compound & space group & system & theory & remark & result & experimental value \\
\hline
Ba4SbBiO & I4mm, tetragonal & - & r²SCAN & without LO-TO splitting & maximum zone-center phonon frequency (no LO-TO splitting) 235 cm^-1 & - \\
HfZrMn2Fe2P4 & C222 & - & r²SCAN & - & formation energy -0.75 eV atom⁻¹ & - \\
B2 PtAl & Pm-3m & - & r²SCAN & without LO-TO splitting & maximum zone-center phonon frequency (no LO-TO splitting) 224 cm^-1 & - \\
PtCu4 & I4/m, tetragonal & - & GGA-PBEsol & - & V/N 12.2 Å³/atom & - \\
Ti4MoCo3 & P4/mmm, tetragonal & - & MS0 & - & formation energy -0.34 eV atom⁻¹ & - \\
Mg2SiO4 & Cmc21, orthorhombic & - & GGA-PBEsol & - & lowest zone-centre optic mode frequency (negative when imaginary) 99.15 cm^-1; mean high-frequency relative permittivity 3.324; isotropically averaged refractive index n(λ → ∞) 1.823 & Mg2SiO4 (olivine): refractive index 1.651 (at 589 nm, mean index) \\
body-centered cubic SF6 & - & - & PBEsol+D3(BJ) & - & lowest zone-centre optic mode frequency (negative when imaginary) -110.5 cm^-1 & - \\
KScTi2O6 & Imm2, orthorhombic & - & GGA-PBEsol & - & orientationally averaged effective hole mass (harmonic average) 0.975 mₑ & - \\
VWGe2Si2 & P4mm, tetragonal & - & GGA-PBEsol & - & elastic stiffness c33 386.6 GPa; elastic stiffness c44 187.1 GPa; isotropically averaged Drude plasma energy 3.360 eV; in-plane Drude plasma frequency 3.885 eV; Drude plasma energy ħω_p along the c axis 1.922 eV; bulk resistivity × MFP, directional mean 20.02 10⁻¹⁶ Ω m² & - \\
Zn3Cd2S2Te3 & Cm & - & MS1 & doubtful: it includes the strain energy of another functional's geometry & ΔH_mix relative to Cd5S2Te3 (Imm2) and Zn5S2Te3 (Imm2) 5.004 meV per atom & - \\
Y4O & Pm-3m & - & LDA & - & formation energy -1.28 eV atom⁻¹ & - \\
BaPbF6 & R-3 & - & r²SCAN & - & lattice parameter along the a axis 7.448 angstrom; lattice parameter c 7.518 angstrom; crystal density 6.324 g/cm³; mean distance to the closest neighbouring atom 2.169 angstrom; shortest center-to-vertex distance in the Ba coordination polyhedron 2.803 angstrom; maximum first-shell Ba–neighbour separation r_max 2.908 angstrom & - \\
NaH3N3C3O3Cl & R3m, rhombohedral & - & r²SCAN & doubtful & CBM effective mass 4.95 mₑ & - \\
RbCd4P2As & R-3m, rhombohedral & +1.5% biaxial strain in the (0001) plane, other dimensions held & MACE-MPA-0 (machine-learned potential) & without LO-TO splitting & maximum zone-center phonon frequency (no LO-TO splitting) 240 cm^-1 & - \\
In2ZrF6 & P-3m1 & - & r²SCAN & - & CBM effective mass 0.60 mₑ & - \\
Ba2SrCaAu & P4/mmm, tetragonal & - & r2SCAN+SOC & - & formation energy -0.34 eV atom⁻¹ & - \\